DFT results

compound & space group & system & functional & remark & defect formation energy [eV] \\
\hline
HfGe2SiO8 & Pm & neutral Si vacancy, 48-atom cell, from the pure elements & SevenNet-l3i5 (machine-learned potential) & - & 12.48 \\
Y8C4Bi & C2/m, monoclinic & neutral V_C (site 2 of 2), 26-atom cell, from the pure elements & MACE-MPA-0 (machine-learned potential) & - & 1.19 \\
Sr-Y-Pt compound Sr3YPt8 & Cm, monoclinic & neutral V_Pt (site 1 of 4), 36-atom cell, from the pure elements & HSE & doubtful: it includes the strain energy of another functional's geometry & 2.37 \\
ordered GaSe0.75S0.25 & Pmn2_1, orthorhombic & neutral H_i, 32-atom cell, from the pure elements & HSE06+D3(BJ) & doubtful: it includes the strain energy of another functional's geometry & 1.79 \\